formula & symmetry & case & method & remark & highest zone-center phonon frequency [cm⁻¹] \\
\hline
BeCu2BrCl3 & Cm & -2.4% biaxial strain in the (010) plane, other dimensions held & GFN1-xTB (tight binding) & without LO-TO splitting & 575 \\
TaPdS$_2$ & #187 & - & PBEsol & without LO-TO splitting & 482 \\
TeSe3O & P1 & -1% biaxial strain in the (010) plane & r2SCAN & without LO-TO splitting & 678 \\
Hg$_3$SSe$_2$ & #156 & - & Stillinger-Weber (force field) & without LO-TO splitting & 338 \\